Computed values

[r2SCAN molecular dynamics] Cl-passivated 2×1 Si(100) surface with each dimer atom capped by a single Cl, one impact of a neutral 75 eV Ar atom, θ_in = 0°, aimed 0.1 Å from the midpoint of the largest gap between the top atoms, along a line 1.90 Å from Si 1.2 Å deeper than the top and 0.15 Å from Si 2.5 Å deeper than the top, surface at 0 K (remark: not checked against measurements; the slab is thin for this impact; one trajectory, not a mean): kinetic energy of the Si ejected from the back = 50.16 eV, exit angle of the Si ejected from the back (from the normal) = 8 degrees